First-principles data

SnS2 [R-3m] | r²SCAN+rVV10 | m_e* (∥ ab) 0.40 m_e | electron effective mass along the c axis 1.7 m_e
CaMg2P2 [P-3m1] | DFT (r2SCAN) | m_e* (∥ ab) 0.31 m_e | electron effective mass along the c axis 2.2 m_e
Mg14NiMnO16 [P4/mmm] | r²SCAN+U | electron effective mass along the c axis 48 m_e
Cs3Sm2BiTe6 [C2/m] | r²SCAN+rVV10 | effective electron mass at 7° to the ab-plane normal 0.57 m_e | effective electron mass in the b direction 0.80 m_e | electron effective mass at 7° from the a axis 0.86 m_e
double perovskite Sr2GdNbO6 | DFT (r2SCAN) | effective electron mass in the b direction 0.78 m_e | electron effective mass at 3° from the a axis 0.91 m_e | effective electron mass at 3° to the ab-plane normal 1.1 m_e
Cs2SeS2 [Cmc21] | r²SCAN+rVV10 | a-axis electron effective mass 0.34 m_e | electron effective mass along the c axis 0.58 m_e | effective electron mass in the b direction 4.1 m_e
Rb2WOCl5 [I4mm] | r²SCAN+U+rVV10 | m_e* (∥ ab) 5.3 m_e | electron effective mass along the c axis 2.7 m_e
MgCd3O4 [Pmmm] | DFT (r2SCAN) | electron effective mass along the c axis 0.19 m_e | effective electron mass in the b direction 0.20 m_e | a-axis electron effective mass 0.21 m_e
Li5NpN4 [Immm] | DFT (r2SCAN) | a-axis electron effective mass 2.6 m_e | effective electron mass in the b direction 5.3 m_e | electron effective mass along the c axis 17 m_e
CaMnMo2O8 [I-4m2] | r²SCAN+U | m_e* (∥ ab) 1.7 m_e | electron effective mass along the c axis 1.4 m_e
MgAu2F8 [P21/c] | DFT (r2SCAN) | effective mass m_n* for electrons 29° away from [101] 0.98 m_e | effective mass m_n* for electrons 8° away from [10−1] 2.4 m_e
Na2Li2ZnTeO6 [C2] | DFT (r2SCAN) | effective electron mass in the b direction 0.45 m_e | electron effective mass perpendicular to the bc plane 0.47 m_e | electron effective mass along the c axis 0.49 m_e
CeCuNTe [P4/nmm] | DFT (r2SCAN) | m_e* (∥ ab) 9.0 m_e | electron effective mass along the c axis 7.1 m_e
beta-K2SO4-type Cs2SeO4 | DFT (r2SCAN) | a-axis electron effective mass 0.51 m_e | electron effective mass along the c axis 0.54 m_e | effective electron mass in the b direction 0.55 m_e
BaFeN3 [Pmc21] | DFT (r2SCAN) | effective electron mass in the b direction 0.93 m_e | electron effective mass along the c axis 2.0 m_e | a-axis electron effective mass 2.6 m_e
K4CuAgAs2 [C2/m] | r²SCAN+rVV10 | electron effective mass m_e* at 5° from c 0.21 m_e | effective electron mass in the b direction 0.74 m_e | electron mass in a direction 5° away from the perpendicular to the b–c plane 1.1 m_e